Calculated properties

crystal, case, theory, remark, result
clean Cu2O(111), "ordered monolayer of the thiol C11H24S (R-SH → RS* + H*, R = undecyl, H* on a surface anion), surface density 4.84 molecules per nm², 3 in each cell", rev-vdW-DF2, "this kind of calculation missed its lab check; such changes were mostly too negative; a non-stoichiometric surface may be more stable; the molecules pull a cation off the surface, and may etch it", "work function change upon coating (vacuum level shift, no band bending) -1.63 eV"
pristine Cu(100), "ordered monolayer of the thiol C12H23F3S (R-SH → RS* + ½ H2, R = 12,12,12-trifluorododecyl), surface density 4.51 molecules per nm², 2 in each cell", optB88-vdW on rev-vdW-DF2 geometries, this kind of calculation missed its lab check; without the metal adatoms that real thiolates bind; such changes were mostly too negative; noisy by about 0.05 eV, Φ_coated − Φ_uncoated 0.27 eV
adsorbate-free monoclinic HfO2(-111) surface, "ordered monolayer of the carboxylic acid C13H26O2 (R-COOH → RCOO* + H*, R = dodecyl, H* on a surface anion), surface density 4.58 molecules per nm², 2 in each cell", r2SCAN+rVV10 on rev-vdW-DF2 geometries, this kind of calculation missed its lab check; such changes were mostly too negative, "work function change upon coating (vacuum level shift, no band bending) -1.52 eV"
adsorbate-free monoclinic WO3(001) surface, "ordered monolayer of the carboxylic acid C11H5F17O2 (R-COOH → RCOO* + H*, R = 1H,1H,2H,2H-perfluorodecyl, H* on a surface anion), surface density 3.69 molecules per nm², 2 in each cell", rev-vdW-DF2, "this kind of calculation missed its lab check; such changes were mostly too negative; protons moved, so the layer isn't quite the equation's product", "work function change upon coating (vacuum level shift, no band bending) -0.62 eV"